Calculated properties

| Formula | System | Functional | Remark | ¹⁷O quadrupolar coupling constant C_Q [MHz] |
|---|---|---|---|---|
| low-density a-InGaZnO4 model with ρ = 5.24 g·cm⁻³ | O atom (bonded to 1 In, 1 Ga and 1 Zn at 1.81 to 2.09 Å), no defects, quench #5 | r²SCAN with semicore states | such values missed their lab check; a learned potential made the glass | 4.21 |